{"formula": "hexagonal SrZnSi (strontium zinc silicide)", "sg": "No. 194", "xc": "PBEsol", "D_calc [g/cm^3]": 4.34, "total density of states (TDOS) at E_F [per eV per atom]": 0.24, "expt.": "density 4.13 g/cm³ (Ni2In type, direct density measurement)"}